Simulation summary

Calculations on PtTa<sub>5</sub> (Cmmm) with rev-vdW-DF2 (remark: doubtful: it includes the strain energy of another functional's geometry) yield a formation energy from the elements of -0.2 eV atom⁻¹.

Calculations on Sn<sub>2</sub>Sb<sub>2</sub>Te<sub>5</sub> (Cm) with PET-OMat-S (machine-learned potential) yield a volume of 35 Å³/atom.

Calculations on Cu<sub>2</sub>LaGe<sub>2</sub> (I4/mmm) with HSE yield a lowest zone-center optical phonon frequency (negative if imaginary) of 64.10 1/cm.

With r2SCAN-L, we obtain for Al<sub>4</sub>NAs<sub>3</sub> (Amm2) ((010) plane strained biaxially by +3%, remaining dimensions unchanged) (remark: doubtful: the average over energy may be far from the value at the Fermi level itself, and can even change the other way) a DOS near E<sub>F</sub> (about ±0.2 eV) of 0.101 states/eV per atom.

Calculations on GaZn<sub>2</sub>Ca<sub>3</sub> (P4/mmm) with DFT-LDA yield a DOS near E<sub>F</sub> (about ±0.2 eV) of 0.546 states/eV per atom.

Calculations on ordered Cs<sub>1.5</sub>Rb<sub>0.5</sub>Se (P-4m2) (at p = 0.5 GPa) with DFT-LDA yield a lowest zone-center optical phonon frequency (negative if imaginary) of 43.80 1/cm, an average ε<sub>∞</sub> of 3.851, a zero-frequency electronic refractive index (directional average) of 1.962 and a birefringence (n<sub>e</sub> − n<sub>o</sub>) of 0.000.

Calculations on Mo<sub>2</sub>Nb<sub>2</sub>CN<sub>2</sub> (Imm2) with r²SCAN yield a theoretical band-gap energy of 0.0 eV.

With GGA-PBEsol, we obtain for half-Heusler lithium magnesium nitride (remark: without LO-TO splitting) a highest-frequency Γ mode without LO–TO splitting of 494 1/cm.

Calculations on NaCoF6 (R-3) with CHGNet 0.3.0 (machine-learned potential) yield a lowest zone-center optical phonon frequency (negative if imaginary) of 42.86 1/cm.

Calculations on indium(III) phosphide (I4/m) (at p = 1 GPa) with DFT-LDA yield a DOS near E<sub>F</sub> (about ±0.2 eV) of 0.394 states/eV per atom.

With r²SCAN, we obtain for epsilon-tricobalt nitride (under uniaxial strain of +1.5% in the [0001] direction) a magnetic moment of 0.9 μ_B/atom.

Calculations on cubic perovskite YbCsCl<sub>3</sub> (Pm-3m) (under uniaxial strain of +1.6% in the [110] direction) with SG4 (remark: 4f levels left out) yield an E<sub>strain</sub> of 0.765 meV/atom and a uniaxial stress (tension positive) of 0.553 GPa.

With r²SCAN, we obtain for TlHF<sub>2</sub> (R-3m) (under uniaxial strain of +0.5% in the [0001] direction) a lowest zone-center optical phonon frequency (negative if imaginary) of 52.55 1/cm, an average ε<sub>∞</sub> of 2.376, a zero-frequency electronic refractive index (directional average) of 1.541 and a birefringence (n<sub>e</sub> − n<sub>o</sub>) of -0.021.

With HSE, we obtain for Na2NiO2 (R-3m) (remark: doubtful: it relaxed to a cell whose proportions differ from the given one's by over 8%) a magnetic moment of 0.4 μ_B/atom.

Calculations on CoPdNi2 (R3m) (+1.2% biaxial strain in the (0001) plane) with PET-OMat-S (machine-learned potential) yield a volume of 12 Å³/atom.

Calculations on Al<sub>2</sub>CaC<sub>2</sub> (P-3m1) with r²SCAN (remark: without LO-TO splitting) yield a highest-frequency Γ mode without LO–TO splitting of 598 1/cm.

Calculations on Tl2SCl6 (Fm-3m) (on the lattice of Cs2SCl6) with HSE yield a theoretical lowest direct bandgap of 3.237 eV.

Calculations on ordered Ge<sub>0.25</sub>Si<sub>0.75</sub>C (P-4m2) with N12-SX yield a theoretical band-gap energy of 2.2 eV.

Calculations on In7P6Sb (R3m) with PBE0+SOC yield a theoretical band-gap energy of 0.4 eV.

Calculations on BiNa<sub>2</sub>CsBr<sub>6</sub> (R3) ((0001) plane strained biaxially by +2.4%, remaining dimensions unchanged) with WC yield an E<sub>strain</sub> of 3.485 meV/atom and a mean in-plane stress (negative in compression) of 0.612 GPa.

With r²SCAN, we obtain for GaLiNiCa (R3m) (at the lattice parameters of SrNiLiGa) an average nearest-neighbor distance ⟨d<sub>NN</sub>⟩ of 2.635 Å and an avg. NN distance at the Ca site (11 neighbors) of 3.242 Å.

With PET-MAD-S 1.6 (machine-learned potential), we obtain for Sn<sub>5</sub>In<sub>3</sub>Ag<sub>2</sub>Au<sub>2</sub> (Fmm2) a polycrystalline shear wave velocity of 1.015 km s⁻¹ and a Debye temperature derived from elastic moduli of 117.6 K.

Calculations on NiV (P4/mmm) with optB86b-vdW yield a lowest zone-center optical phonon frequency (negative if imaginary) of 199.7 1/cm.

Calculations on BiMgBaH (P3m1) with MACE-MPA-0 (machine-learned potential) yield a G<sub>H</sub> of 18.93 GPa, an aggregate Young's modulus Y (VRH) of 46.58 GPa, an elastic modulus C<sub>11</sub> of 65.99 GPa, an elastic modulus C<sub>12</sub> of 25.31 GPa, an elastic modulus C<sub>13</sub> of 16.13 GPa and an elastic modulus C<sub>33</sub> of 32.10 GPa.

Calculations on YLuV2O8 (I-4) with r2SCAN+D3(BJ)-ATM yield an electron effective mass m* of 2.67 m_0.

With r²SCAN, we obtain for PbCdSn2Se4 (P2/m) (-0.75% uniaxial strain along [100]) (remark: without LO-TO splitting) a highest-frequency Γ mode without LO–TO splitting of 154 1/cm.

Calculations on Al<sub>2</sub>Co<sub>2</sub>Ge (P-3m1) with MACE-MPA-0 (machine-learned potential) yield a volume of 13 Å³/atom.

With GGA-PBEsol, we obtain for Cs2RbTlCl4 (I4/mmm) (remark: doubtful: the cell and its end members may not have kept one structure) a ΔH<sub>mix</sub> relative to Rb<sub>3</sub>TlCl<sub>4</sub> (I4/mmm) and Cs<sub>3</sub>TlCl<sub>4</sub> (I4/mmm) of 10.11 meV/atom.

Calculations on CdAs2 (I4122) with r²SCAN yield a volume of 25 Å³/atom.

Calculations on Ga<sub>2</sub>In<sub>2</sub>N<sub>3</sub>As (Pmm2) ((010) plane strained biaxially by +3.6%, remaining dimensions unchanged) with PET-OMAD-S (machine-learned potential) (remark: without LO-TO splitting) yield a highest-frequency Γ mode without LO–TO splitting of 508 1/cm.

Calculations on ScGaAg<sub>2</sub>S<sub>4</sub> (I-4) (at the lattice parameters of Ag<sub>2</sub>GaAlS<sub>4</sub>) with HSE yield a theoretical band-gap energy of 3.0 eV.

With SOGGA, we obtain for BiIn<sub>2</sub>CuSe<sub>2</sub> (I-4m2) a lowest zone-center optical phonon frequency (negative if imaginary) of 17.01 1/cm.